First-principles data

| crystal | space group | system | method | result |
|---|---|---|---|---|
| TaNbCN | P4/mmm | (100) in-plane biaxial strain of +1.2% | PBEsol | average DOS within approximately ±0.2 eV of the Fermi level 0.394 states/eV per atom; mean magnitude of the group velocity on the Fermi surface 8.469 10⁵ m/s; strain energy 5.800 meV per atom; direction-averaged in-plane stress σ_ip (positive for tension) 7.457 GPa |
| LiAgTa2O6 | R3 | (0001) in-plane biaxial strain of -1% | PBE | strain energy 1.849 meV per atom; direction-averaged in-plane stress σ_ip (positive for tension) -2.136 GPa |